At the r2SCAN+SOC level, Pd₇Al₃ (#12) shows a density of states within about 0.2 eV of the Fermi energy of 0.289 states/eV per atom.